First-principles data

ωB97X-D3(BJ) gives the reactant complex of the gas-phase protolysis ZrCl4 + HN(CH3)2 → Zr(N(CH3)2)Cl3 + HCl (singlet) a Zr-Cl distance (bond that the reaction breaks) of 2.35 Å, a Zr-Cl Mayer bond order (bond that the reaction breaks) of 1.03, a H-N distance (bond that the reaction breaks) of 1.02 Å, a H-N Mayer bond order (bond that the reaction breaks) of 0.94, a Zr-N distance (bond that the reaction forms) of 2.43 Å and a Zr-N Mayer bond order (bond that the reaction forms) of 0.36.